Computed values

Task: estimate the hybrid DFT (HSE06) result for the B–vacancy complex (BMg–VMg) in magnesia (MgO) (Q = 0, S = 1/2, point group ~Cs) (remark: HSE06, which gave the structure, may spread the hole too far).
Answer: spin population summed over all B atoms 0.00 electrons, spin population summed over all Mg atoms -0.02 electrons and spin population summed over all O atoms 1.02 electrons

Q: What does r²SCAN on HSE06 geometries give for the Si–vacancy complex (SiB–VN) in h-boron nitride in P6$_{3}$/mmc, No. 194 (charge state -1, total spin S = 1/2, near-C2 symmetry, experimental lattice constants)?
A: The spin population summed over all B atoms is 0.44 electrons, the spin population summed over all N atoms is 0.18 electrons and the spin population summed over all Si atoms is 0.37 electrons.